| compound | symmetry | system | functional | calculated band gap [eV] |
|---|---|---|---|---|
| NiPdLaSb2 (100) surface | P4/nmm | 4.6 Å film | PBEsol | 0.00 |